Calculated properties

| compound | case | method | remark | layer 6 contribution to the VBM (layers counted from the bottom) [%] | E$_{CBM}$ at wave vector 0.56 × ΓK w.r.t. the vacuum above the top surface [eV] | layer-projected weight of the conduction band minimum (CBM) on layer 1 from the bottom [%] | layer-projected weight of the conduction band minimum (CBM) on layer 2 from the bottom [%] | layer-projected weight of the conduction band minimum (CBM) on layer 3 from the bottom [%] | layer-projected weight of the conduction band minimum (CBM) on layer 4 from the bottom [%] |
|---|---|---|---|---|---|---|---|---|---|
| WSe$_{2}$, 6 layers, AbA CaC AbA BcB AbA BcB stacking | sites lettered from the bottom, anions in capitals | HSE06 on r2SCAN+rVV10 geometries | not checked against measurements | 5 | -3.652 | 10 | 31 | 29 | 17 |